DFT results

HfTa3C4 [No. 65] | DFT (r2SCAN) | rigidity modulus: 228 GPa | tensile modulus: 551 GPa
Na6ScNb3Si6O24 [P1] | DFT (r2SCAN) | rigidity modulus: 60 GPa | tensile modulus: 150 GPa